DFT results

Within DFT-PBEsol, Al4PSb3 in Cm (on the lattice of Ga4PSb3) is found to have a mean distance to the nearest neighbour of 2.510 Å and a mean distance from the Al site to its 4 nearest neighbours of 2.579 Å.
Within DFT-PBEsol, Ni5CuAl6 in Cmmm (+1.2% shear strain between [001] and [100]) is found to have a mean distance to the nearest neighbour of 2.470 Å, a shortest distance from Cu to its first shell of neighbours of 2.492 Å and a longest distance from Cu to its first shell of neighbours of 2.520 Å.
Within DFT-PBE, a two-dimensional crystal of MgCuCl$_{4}$ is found to have a mean distance to the nearest neighbour of 2.418 Å, a height between the outermost atoms of 2.766 Å, a lattice constant a of 3.663 Å, a lattice constant b of 6.124 Å and a mean distance from the Cu site to its 6 nearest neighbours of 2.469 Å.
A sheet of GeS (+2.4% uniaxial strain in its plane, at right angles to a shortest lattice vector, other dimensions held) was studied in DFT-PBEsol, where its mean distance to the nearest neighbour equals 2.376 Å, its height between the outermost atoms equals 2.441 Å, its shortest distance from S to its first shell of neighbours equals 2.376 Å and its longest distance from S to its first shell of neighbours equals 2.498 Å.
Li$_{8}$WO$_{6}$ in R-3 (under biaxial strain of +3% in the (0001) plane, other dimensions fixed) was studied in DFT-PBEsol, where its mean distance to the nearest neighbour equals 1.969 Å, its shortest distance from Li to its first shell of neighbours equals 1.927 Å and its longest distance from Li to its first shell of neighbours equals 2.589 Å.
Within DFT-PBEsol, Cd5ZnS6 in P3m1 (+1% biaxial strain in the (0001) plane, other dimensions held) is found to have a mean distance to the nearest neighbour of 2.485 Å, a shortest distance from S to its first shell of neighbours of 2.333 Å and a longest distance from S to its first shell of neighbours of 2.540 Å.
Within DFT-PBEsol, PbSiGe$_{2}$ in Pmm2 (+1.6% [100] uniaxial strain, lateral dimensions fixed) is found to have a mean distance to the nearest neighbour of 2.532 Å, a shortest distance from Si to its first shell of neighbours of 2.484 Å and a longest distance from Si to its first shell of neighbours of 2.646 Å.
Ni4GeSi in P-6 (on the lattice of Pd4GeSi) was studied in DFT-PBEsol, where its mean distance to the nearest neighbour equals 2.404 Å and its mean distance from the Ni site to its first shell of neighbours equals 2.652 Å.
Within DFT-PBEsol, a sheet of Sn3ZnO4 (+4.5% biaxial strain in its plane) is found to have a mean distance to the nearest neighbour of 2.118 Å, a height between the outermost atoms of 2.253 Å, a shortest distance from Sn to its first shell of neighbours of 2.226 Å and a longest distance from Sn to its first shell of neighbours of 2.325 Å.
Rb$_{2}$SnF$_{6}$ in P-3 (under +1.8% shear between [0001] and [1-100]) was studied in DFT-PBE, where its mean distance to the nearest neighbour equals 2.227 Å, its shortest distance from Rb to its first shell of neighbours equals 2.987 Å and its longest distance from Rb to its first shell of neighbours equals 3.253 Å.
SrPbZr2O6 in Pmm2 (on the lattice of CaPbZr2O6) was studied in DFT-PBE, where its mean distance to the nearest neighbour equals 2.138 Å and its mean distance from the Sr site to its 4 nearest neighbours equals 2.657 Å.
Within DFT-PBEsol, Sn$_{2}$PbSi in P3m1 (same cell size and shape as Sn$_{2}$GeSi) is found to have a mean distance to the nearest neighbour of 2.554 Å and a mean distance from the Pb site to its 4 nearest neighbours of 2.669 Å.
Fe$_{2}$CoPd in P4mm (same cell size and shape as Fe$_{2}$CoNi) was studied in DFT-PBEsol, where its mean distance to the nearest neighbour equals 2.398 Å and its mean distance from the Pd site to its 14 nearest neighbours equals 2.636 Å.
Within PBE+D3(BJ), ZrPtSe$_{4}$ in P2/m (under +1.12% shear between [001] and [010]) is found to have a mean distance to the nearest neighbour of 2.583 Å, a shortest distance from Zr to its first shell of neighbours of 2.663 Å and a longest distance from Zr to its first shell of neighbours of 2.687 Å.
Within DFT-r2SCAN, Au$_{3}$CuSn$_{4}$ in P2/m (under biaxial strain of -2.4% in the (010) plane, other dimensions fixed) is found to have a mean distance to the nearest neighbour of 2.690 Å, a shortest distance from Sn to its first shell of neighbours of 2.717 Å and a longest distance from Sn to its first shell of neighbours of 2.922 Å.
Nb$_{3}$ZrO$_{8}$ in I-42m (under biaxial strain of +1.5% in the (110) plane, other dimensions fixed) was studied in DFT-PBEsol, where its mean distance to the nearest neighbour equals 2.009 Å, its shortest distance from Nb to its first shell of neighbours equals 1.933 Å and its longest distance from Nb to its first shell of neighbours equals 2.059 Å.
Sn$_{4}$S$_{4}$Se$_{3}$Te in Pm (same cell size and shape as W$_{4}$S$_{4}$Se$_{3}$Te) was studied in r2SCAN+rVV10, where its mean distance to the nearest neighbour equals 2.541 Å and its mean distance from the Sn site to its 6 nearest neighbours equals 2.794 Å.
Within DFT-PBE, GaAlO$_{3}$ in P1 (same cell size and shape as InAlO$_{3}$) is found to have a mean distance to the nearest neighbour of 1.857 Å and a mean distance from the Ga site to its first shell of neighbours of 2.084 Å.
Within DFT-PBE, Y$_{2}$HfTiO$_{7}$ in Cm (under biaxial strain of -3% in the (010) plane, other dimensions fixed) is found to have a mean distance to the nearest neighbour of 1.931 Å, a shortest distance from Ti to its first shell of neighbours of 1.780 Å and a longest distance from Ti to its first shell of neighbours of 1.892 Å.
Within DFT-r2SCAN, Hf$_{2}$W$_{2}$AlC$_{3}$ in P-3m1 (under biaxial strain of +3% in the (0001) plane, other dimensions fixed) is found to have a mean distance to the nearest neighbour of 2.310 Å, a shortest distance from C to its first shell of neighbours of 2.131 Å and a longest distance from C to its first shell of neighbours of 2.388 Å.
Within DFT-r2SCAN, SnSi$_{3}$ in R-3m (same cell size and shape as GeSi$_{3}$) is found to have a mean distance to the nearest neighbour of 2.474 Å and a mean distance from the Sn site to its 6 nearest neighbours of 2.555 Å.
Within DFT (LDA), GaAs in Pa-3 (same cell size and shape as InAs) is found to have a mean distance to the nearest neighbour of 2.475 Å and a mean distance from the Ga site to its 4 nearest neighbours of 2.614 Å.
Within DFT-PBEsol, 8H-SiC in P63mc (+1.6% biaxial strain in the (10-10) plane, other dimensions held) is found to have a mean distance to the nearest neighbour of 1.897 Å, a shortest distance from C to its first shell of neighbours of 1.896 Å and a longest distance from C to its first shell of neighbours of 1.920 Å.
MgGeO3 in R32 (+2.4% biaxial strain in the (0001) plane, other dimensions held) was studied in DFT-PBEsol, where its mean distance to the nearest neighbour equals 1.960 Å, its shortest distance from Mg to its first shell of neighbours equals 2.017 Å and its longest distance from Mg to its first shell of neighbours equals 2.234 Å.
Within DFT-PBE, SmZnSi in P4/nmm (-4.5% [100] uniaxial strain, lateral dimensions fixed) is found to have a mean distance to the nearest neighbour of 2.706 Å, a shortest distance from Si to its first shell of neighbours of 2.540 Å and a longest distance from Si to its first shell of neighbours of 2.618 Å.
La$_{2}$YAl$_{3}$O$_{9}$ in Cmmm (under biaxial strain of +1.6% in the (001) plane, other dimensions fixed) was studied in DFT-PBE, where its mean distance to the nearest neighbour equals 2.062 Å, its shortest distance from Al to its first shell of neighbours equals 1.892 Å and its longest distance from Al to its first shell of neighbours equals 1.942 Å.
Within DFT-PBE, Ni5Ga3 in Cmmm (+3% uniaxial strain along [100], other dimensions held) is found to have a mean distance to the nearest neighbour of 2.496 Å, a shortest distance from Ga to its first shell of neighbours of 2.450 Å and a longest distance from Ga to its first shell of neighbours of 2.841 Å.
Within PBE+D3(BJ), GaB$_{3}$N$_{2}$P$_{2}$ in Imm2 (under biaxial strain of +1.6% in the (010) plane, other dimensions fixed) is found to have a mean distance to the nearest neighbour of 1.716 Å, a shortest distance from N to its first shell of neighbours of 1.442 Å and a longest distance from N to its first shell of neighbours of 1.684 Å.
Within DFT-PBEsol, Co2Pt3Al5 in Cmmm (on the lattice of Co2Ni3Al5) is found to have a mean distance to the nearest neighbour of 2.387 Å and a mean distance from the Pt site to its 8 nearest neighbours of 2.508 Å.
A sheet of Sn2S3Se was studied in DFT-PBEsol, where its mean distance to the nearest neighbour equals 2.592 Å, its height between the outermost atoms equals 3.095 Å, its lattice constant a equals 3.685 Å, its lattice constant b equals 6.376 Å and its mean distance from the Sn site to its 6 nearest neighbours equals 2.605 Å.
Within DFT-PBEsol, K2MgZnH6 in Fm-3m (on the lattice of Rb2MgZnH6) is found to have a mean distance to the nearest neighbour of 2.105 Å and a mean distance from the K site to its 12 nearest neighbours of 2.813 Å.
Within DFT-r2SCAN, LaPbAlZrO$_{6}$ in F-43m (same cell size and shape as LaPbAlTiO$_{6}$) is found to have a mean distance to the nearest neighbour of 2.036 Å and a mean distance from the Zr site to its 6 nearest neighbours of 2.022 Å.